* low-k OSG Si-O scission by HF with HCl (aqueous, cluster model Si(CH3)2(OH)-OSiH3), 3 further explicit waters, etchant at 1 mol/L, its parts already together, associative path: ωB97M-V/C-PCM//B3LYP-D4 (remark: this method missed its lab check) Gibbs energy of the reactant complex relative to the separated reactants (25 °C) 19.0 kJ/mol, Gibbs energy of the first transition state relative to the separated reactants (Si-F forms and H transfer, 25 °C) 60.2 kJ/mol, Gibbs energy of the first intermediate relative to the separated reactants (adduct, 25 °C) 56.4 kJ/mol, Gibbs energy of the second transition state relative to the separated reactants (H transfer, 25 °C) 65.2 kJ/mol, Gibbs energy of the second intermediate relative to the separated reactants (adduct, 25 °C) 51.0 kJ/mol, Gibbs energy of the product complex relative to the separated reactants (25 °C) -1.8 kJ/mol
* aqueous reaction of the OH⁻ ion with Sc(OH)2(H2O)–OSi(OH)3 (a molecular model of scandium silicate) to cleave the Sc–O linkage, 3 further explicit waters, etchant at 1 mol/L, hydrolysis: LC-ωPBE-D3(BJ)/SMD//B3LYP-D4 (remark: this method missed its lab check; includes the metal's uptake of water; the metal may hold too few waters; forms with a further bridge, which can be much lower, were left out) Gibbs energy of the reactant complex relative to the separated reactants (25 °C) -58.0 kJ/mol, Gibbs energy of the transition state relative to the separated reactants (Sc-O breaks, 25 °C) -17.5 kJ/mol, Gibbs energy of the product complex relative to the separated reactants (25 °C) -46.1 kJ/mol